Computed values

PuF3 (P6_3/mmc), under uniaxial strain of +0.8% in the [11-20] direction / PET-OMat-S (machine-learned potential) / volume 13.5 A^3/atom
PtRu7 (Fmm2), under uniaxial strain of +1% in the [010] direction / PET-MAD-S 1.6 (machine-learned potential) / total energy per atom referenced to zero strain 2.022 meV atom⁻¹ / uniaxial normal stress (compression negative) 4.586 GPa
AlRh3Ce2 (R-3m), fixed La2Rh3Al cell / GGA-PBEsol / magnetization M 0.13 μB per atom
CuK4RbAs2 (R-3m) / AK13 / mean high-frequency relative permittivity 4.475 / n_avg (long-wavelength limit, mean over directions) 2.115
AlB3N4 (Cm) / rev-vdW-DF2 / conduction-band effective mass 0.70 m_e
Ag7Ni3 (C2/m) / EAM (force field) (remark: without LO-TO splitting) / highest optical phonon frequency at Γ 199 1/cm
CoPbNaH6 (Cm) / HSE06 hybrid DFT / calculated minimum direct band gap 3.124 eV
Pb3Mg2S3Se2 (Imm2), 6 GPa / r2SCAN+D3(BJ) / calculated bandgap 0.64 eV